Calculated properties

Formula & System & Method & Remark & Result \\
\hline
α-cristobalite SiO₂(101) surface with 4.9 single silanol groups per nm² & band of the Si-O stretch of O bonded to Ge and Si (mixed with the Ge-O stretch of O bonded to Ge and Si; one mode per cell) at the reacting site after the step Ge-O-H* + Hf(NMe2)4 → Ge-O-Hf(NMe2)3* + HNMe2 (earlier: GeCl4 binds at O-H and loses Cl as HCl, then H2O replaces the grafted group's Cl with OH, releasing HCl (three times)), 1.6 nm² cell & PBEsol & not checked against measurements; the product may have lower forms; rough, from few k-points & total in-plane IR intensity per cell (both components added) 170 km/mol \\
β-Si3N4(0001) with 6.0 NH2 and 6.0 NH per nm² & band of the rock of NH2 bonded to Hf (one mode per cell) at the reacting site after the step N-HfCl(NH2)2* + NH3 → N-Hf(NH2)3* + HCl (earlier: HfCl4 binds at N-H and loses Cl as HCl, then NH3 replaces the grafted group's Cl with NH2, releasing HCl (twice)), 1.5 nm² cell & r²SCAN+rVV10 & not checked against measurements; the product may have lower forms; less sure, as it couples to atoms that were held & IR intensity per cell with the field normal to the surface 14 km/mol \\